First-principles data

We ran r²SCAN on boron at an interstitial site in vanadium (Im-3m, no. 229) (most favorable position, B 6-fold coordinated by V) (remark: run without spin, though r2SCAN would give the crystal moments) and found that its lowest of the three local vibrational mode energies of B (host atoms fixed) is 69 meV, its B LVM energy (middle of 3 modes, fixed host) is 69 meV and its highest vibrational mode energy ħω of B (host atoms fixed) is 92 meV. We ran r²SCAN on B_i diffusion in niobium trialuminide (I4/mmm, no. 139) (highest-energy transition state of (001) in-plane migration, B with 4 Al and 2 Nb neighbors) and found that its lower B vibrational frequency ħω normal to the jump path in a rigid host lattice is 55 meV and its upper local-mode energy ħω_⊥ of boron transverse to the path (frozen host) is 98 meV. When B trapped at a vacancy of Al in PtAl2 (Fm-3m) (B next to 3 Pt and 3 Al) is calculated with r²SCAN, the lowest of the three local vibrational mode energies of B (host atoms fixed) is 33 meV, the B LVM energy (middle of 3 modes, fixed host) is 46 meV and the highest vibrational mode energy ħω of B (host atoms fixed) is 46 meV. When the bound B–vacancy pair, with the vacancy on the V site, in vanadium carbide (Fm-3m, no. 225) (B coordination: 4 C, host C off-site) is calculated with r²SCAN (remark: run without spin, though r2SCAN would give the crystal moments), the lowest of the three local vibrational mode energies of B (host atoms fixed) is 63 meV, the B LVM energy (middle of 3 modes, fixed host) is 77 meV and the highest vibrational mode energy ħω of B (host atoms fixed) is 92 meV.